Calculations on WGe [P2₁3] (-4.5% uniaxial strain along [111]) with DFT-PBEsol yield a density of states within about 0.2 eV of the Fermi level of 0.615 states/eV per atom, an energy relative to the unstrained cell of 33.12 meV/atom and a uniaxial stress, positive in tension of -15.35 GPa.

With HSE12s, we obtain for WRuCo₂ [I4̄m2] a net moment of 1.1 μB per atom.